MnIn3As4 (space group P-43m) | DFT (PBE) | ΔHf: -0.1 eV per atom
ThFe3Al2 (space group Cmmm) | DFT (r2SCAN) | ΔHf: -0.2 eV per atom
KB₂PO₆ (space group P2₁, no. 4) | DFT (r2SCAN) | ΔHf: -2.5 eV per atom
ZrMoI₇ (space group C2/m, no. 12) | r2SCAN+rVV10 | ΔHf: -0.7 eV per atom
Ra₃SiO₅ (space group P-43m, no. 215) | DFT (r2SCAN) | ΔHf: -2.9 eV per atom
Na3AgCu2O6 (space group P-1) | r2SCAN+rVV10 | ΔHf: -1.1 eV per atom
CsRbO (space group P2₁/c, no. 14) | r2SCAN+rVV10 | ΔHf: -1.1 eV per atom
Pb₂FeIF₆ (space group P321, no. 150) | r2SCAN+U | ΔHf: -2.1 eV per atom
CrHfN (space group P4/nmm), no spin | DFT (r2SCAN) | ΔHf: -1.1 eV per atom
ScCoAs (space group Pnma, no. 62), NM calculation | DFT (r2SCAN) | ΔHf: -0.9 eV per atom
KBaOsO₄ (space group I4mm, no. 107) | DFT (r2SCAN) | ΔHf: -1.9 eV per atom
Cs₂Ge₂O₅ (space group I2₁3, no. 199) | r2SCAN+U | ΔHf: -1.9 eV per atom
antiperovskite Na₃HTe | DFT (r2SCAN) | ΔHf: -0.8 eV per atom
PtTa₂S₆ (space group C2/m, no. 12) | DFT (r2SCAN) | ΔHf: -1.0 eV per atom
Ba₃Ni₂OsO₉ (space group R3m, no. 160) | r2SCAN+U | ΔHf: -2.0 eV per atom
orthorhombic CsPbCl3 (space group Pnma) | r2SCAN+rVV10 | ΔHf: -1.8 eV per atom
Na₂ZnSe₂ (space group Ibam, no. 72) | DFT (PBEsol) | ΔHf: -0.9 eV per atom
CaMgP₂Se₆ (space group R-3, no. 148) | r2SCAN+rVV10 | ΔHf: -0.9 eV per atom
tetragonal lanthanum iron arsenide oxide | DFT (r2SCAN) | ΔHf: -2.0 eV per atom
CsZr₂Se₆ (space group Immm, no. 71) | DFT (r2SCAN) | ΔHf: -1.4 eV per atom
ZnHfTeO6 (space group P-31c) | r2SCANh | ΔHf: -2.1 eV per atom
KSrMn₃As₃ (space group P4/nmm, no. 129) | DFT (r2SCAN) | ΔHf: -0.8 eV per atom
MnAl₂SiO₆ (space group C2, no. 5) | r2SCAN+U | ΔHf: -3.0 eV per atom
Ca4CoO5 (space group I4/m) | r2SCAN+U+rVV10 | ΔHf: -2.8 eV per atom
NaSiBO₄ (space group I-4, no. 82) | DFT (r2SCAN) | ΔHf: -2.7 eV per atom
C15 LaMg₂ (space group Fd-3m, no. 227) | DFT (PBE) | ΔHf: -0.1 eV per atom
elpasolite Cs₂KVF₆ | r2SCAN+U | ΔHf: -3.2 eV per atom
KAgZn₂F₆ (space group P4/mmm, no. 123) | DFT (r2SCAN) | ΔHf: -2.4 eV per atom
Mo₂MnB₃ (space group Cmcm, no. 63) | DFT (r2SCAN) | ΔHf: -0.5 eV per atom
GeSiTe₃ (space group C2/m, no. 12) | vdW-DF3-opt2 | ΔHf: 0.1 eV per atom
TiNiGa (space group P6₃/mmc, no. 194) | DFT (r2SCAN) | ΔHf: -0.6 eV per atom
Bi₂B₂O₃Te₃ (space group P321, no. 150) | r2SCAN+rVV10 | ΔHf: -1.4 eV per atom